With r2SCAN+rVV10, we obtain for a single Cu adatom on one pseudomorphic layer of Nb grown on Mo(110) (remark: the added element's arrangement is assumed) a closest Nb separation at the energetically most favourable adsorption site of 2.57 Å, a height h at the preferred adsorption site, above the top atom of the clean surface of 2.00 Å, a QTAIM (Bader) charge at the minimum-energy site of -0.44 e and a size of the adatom's Hirshfeld spin moment at its lowest-energy binding site of 0.00 Bohr magnetons.
With r2SCAN+rVV10, we obtain for a single Ru adatom on two layers of pseudomorphic Nb on Ta(110) (remark: the added element's arrangement is assumed) a closest Nb separation at the energetically most favourable adsorption site of 2.38 Å, a height h at the preferred adsorption site, above the top atom of the clean surface of 1.69 Å, a QTAIM (Bader) charge at the minimum-energy site of -0.93 e and a size of the adatom's Hirshfeld spin moment at its lowest-energy binding site of 0.00 Bohr magnetons.